Calculated properties

reaction Zr(CH3O)(MeCp)2* → Zr(MeCp)2* + CH3O* on Si-terminated ZrSi2(021) (axes c < a < b) by rev-vdW-DF2 (remark: this method missed its lab check; the barrier may be far too high, as the top wasn't joined to the reactant; no saddle, as the path falls straight to the products) → energy of the proposed path's top above the adsorbed reactant 0.88 eV
elementary step SiH3Cl* → SiH3* + Cl* on TaSi2(10-12) (Si termination) with CH3O pre-adsorbed at 7.9 per nm², in-plane cell area 1.53 nm² by RPBE//rev-vdW-DF2 (remark: the surface itself rearranges; an adsorbed state may be short-lived; it may split as it lands; the layer has a lower arrangement that the search missed; the search may have missed a lower arrangement of the layer; may include a further rebuilding of the surface; no saddle, and the path may rise further; the reactant is unbound in this method, so this means little) → energy of the proposed path's top above the adsorbed reactant 0.38 eV
MoF5(ads) → MoF4(ads) + F(ads) on tetragonal MoSi2(112) (Si termination, Si precoverage 16.9 nm⁻²), in-plane cell area 1.24 nm² by RPBE//rev-vdW-DF2 (remark: the surface itself rearranges; the layer rearranges into a lower form than its reference; an adsorbed state may be short-lived; a ligand has nearly left the adsorbed molecule; the layer has a lower arrangement that the search missed; counts from the reactant's rearranged layer; no saddle, as the path falls straight to the products; the top lies below the separated reactants or products) → energy of the proposed path's top above the adsorbed reactant -0.02 eV
the reaction Pt(CH3)* → Pt* + CH3* on Pt(111) by optB88-vdW//rev-vdW-DF2 (remark: the same calculation in rev-vdW-DF2 missed its lab check; the barrier may be far too high, as the top wasn't joined to the reactant; no saddle, as the path falls straight to the products) → energy of the proposed path's top above the adsorbed reactant 0.64 eV